First-principles data

F4MgNa2 in Pbca by r2SCAN+rVV10 -> ρ 2.90 g/cm^3, atomization energy per atom 4.45 eV per atom
AuBiMg in F-43m by r²SCAN -> ρ 9.74 g/cm^3, atomization energy per atom 2.82 eV per atom, density of states at the Fermi level 0.192 per eV per atom